[HISS] BaYB12 in Fm-3m, no. 225, K_Ba defect, 1 out of 4: density of states within about 0.4 eV of the Fermi energy = 0.055 states/eV per atom
[r²SCAN] Y3PtIn3Sn2 in P-62m, (10-10) surface, 13.0 Å film: density of states within about 0.2 eV of the Fermi energy = 0.325 states/eV per atom
[PET-OMat-S (machine-learned potential)] Zr3CrO in Cmcm, no. 63: average volume per atom = 17.8 Å^3/atom
[PBEsol0] K2Ir2Te3Se in Cm, no. 8: calculated E_g = 2.06 eV
[HSE] WTiMo2Se8 in Imm2, neutral Mo-on-Se antisite (site 4 of 4), 24-atom cell, from the pure elements (remark: doubtful: it includes the strain energy of another functional's geometry): defect formation enthalpy ΔH_f = 3.85 eV
[r²SCAN] Ru2CuO6(100) slab in P42/mnm, no. 136, 9.0 Å slab: density of states within about 0.2 eV of the Fermi energy = 0.538 states/eV per atom
[r²SCAN] Si6Ge5Sn in P-4m2: calculated largest E_g near the Fermi energy = 0.278 eV, calculated electronic gap between occupied and empty levels = 0.278 eV
[r²SCAN] hexagonal cesium vanadium trichloride(10-10) slab, 12.4 Å slab (remark: not the ground state): IP = 2.96 eV
[HSE] V3Co7(100) slab in C2/m, no. 12, 18.6 Å slab: calculated E_g = 0.00 eV
[EAM (force field)] TaTi5 in P6/mmm, no. 191: c44 = 14.84 GPa, maximum phonon frequency at Γ (simulation cell) = 285.7 cm^-1, ΔE_mix vs. P6/mmm Ti and P6/mmm Ta = 46.52 meV atom⁻¹, ν_VRH = 0.371, polycrystalline longitudinal sound velocity = 4.953 km/s, S-wave velocity of the polycrystalline material = 2.241 km/s
[GGA-PBEsol] In3AsSb2 in Cm, no. 8: density of states within about 0.4 eV of the Fermi energy = 0.374 states/eV per atom
[HSE] LaPd2ZnHg in F222, no. 22: density of states within about 0.4 eV of the Fermi energy = 0.438 states/eV per atom, formation energy referenced to the I4/mmm phases of LaPd2Zn2 and LaPd2Hg2 = 13.97 meV atom⁻¹
[HSE] MnAlSi in I4mm (remark: doubtful: it includes the strain energy of another functional's geometry): enthalpy of formation = 0.08 eV atom⁻¹
[HSE06+D3(BJ)] HfZrS2Te2 in Cm, no. 8, freestanding sheet, 1L nanosheet: calculated E_g^dir = 0.768 eV
[HSE] Hf3ZrO2 in Imma, no. 74 (remark: doubtful: the cell and its end members may not have kept one structure): formation energy referenced to the P42/mnm phases of Zr2O and Hf2O = -0.383 meV atom⁻¹
[PET-OMat-S (machine-learned potential)] rhombohedral perovskite lanthanum aluminate, B_Al defect, 1 out of 8: ΔE_sub = 3.75 eV